{"compound": "amorphous Ta2O5 surface model with OH at 4.7 nm⁻² and a bound Mo(CO)5 species produced from Mo(CO)6 with loss of CO", "system": "reaction Mo(CO)5* + H2 → Mo(CO)4(H2)* + CO, 1.27 nm² cell", "method": "ωB97M-V//r²SCAN+rVV10", "remark": "not checked against measurements; one patch of a glass that a learned potential made; the reference surface relaxed to a lower form; the slab has a lower form", "reaction energy with the products still adsorbed, referenced to the separated reactants [eV]": 0.40, "reaction energy from the separated reactants to the separated products [eV]": 0.63, "desorption energy E_des of the gas-phase product [eV]": 0.23}